One impact of a neutral 14.3 eV Xe atom on clean Pt(111) (incident at 45° from the normal, on a line that passes 1.61 Å from Pt at the top and 0.84 Å from Pt at the top, slab at 0 K, depths below the host's highest atom, negative above it) was studied in r²SCAN molecular dynamics (remark: one trajectory, not a mean), where its kinetic energy carried by the projectile 77.3 fs into the trajectory equals 9.81 eV, its kinetic energy carried by the projectile 91.3 fs into the trajectory equals 9.20 eV, its kinetic energy carried by the projectile 144.9 fs into the trajectory equals 9.33 eV, its kinetic energy carried by the projectile 196.9 fs into the trajectory equals 9.73 eV, its kinetic energy carried by the projectile 231.3 fs into the trajectory equals 9.70 eV and its kinetic energy carried by the projectile 283 fs into the trajectory equals 9.63 eV.